Computed values

CuAlSe₂(110)/tetragonal BaTiO₃(110) junction / r²SCAN+rVV10 / work of separation 1.42 J/m² / shortest distance across 1.87 Å / interface dipole 1.77 eV
P212121 ZnO2H2(010) on P63/mmc AgCoO2(0001) / r²SCAN+rVV10 / work of separation 1.02 J/m² / shortest distance across 2.11 Å / interface dipole 0.779 eV
I-42d CuInTe2(110) on Pn-3m Cu2O(110) / r²SCAN+rVV10 / shortest distance across 2.06 Å
C2/c BiVO4(110) on C2/c Nb2O5(001) / r²SCAN+rVV10 with HSE06 band edges / valence offset (film less substrate) 1.11 eV / conduction offset (film less substrate) 0.139 eV
Al-terminated γ-LiAlO2-structured LiAlO₂(101)–Ni(111) interface / r²SCAN+rVV10 with HSE06 band edges / electron barrier 3.27 eV
Ba₄As₂O(001)/LiC(011) junction / r²SCAN+rVV10 / work of separation 0.549 J/m² / shortest distance across 2.50 Å / interface dipole 0.0662 eV
Al(110)/HfGeTe₄(010) junction / r²SCAN+rVV10 (remark: this method failed a lab check: work of separation) / work of separation 0.503 J/m²
Al(110) deposited on CuInSe₂(110) / r²SCAN+rVV10 with HSE06 band edges (remark: this method failed a lab check: a barrier's change between two metals on one substrate) / electron barrier 0.107 eV / hole barrier 0.634 eV [experiment: Al on CuInSe2 (chalcopyrite): Schottky barrier for holes = 0.8 eV (effective barrier height, C/V)]